delafossite CuAlO2 [R-3m] | mTASK | electron effective mass: 0.73 m_e
SrGeCl6 [R-3m] | SOGGA (remark: doubtful: it relaxed to a cell whose proportions differ from the given one's by over 8%) | ΔH_f: -1.4 eV/atom
Sr2RuMnO6 [P4/mcc] | r2SCAN (remark: doubtful: the cells may be in different spin or electronic states, so their differences needn't come from the stated change) | E − E(I4/m ordering): -43.76 meV/atom
MnAu3Mg [P2_1/m] | SevenNet-0 (machine-learned potential) | ΔH_f: -0.3 eV/atom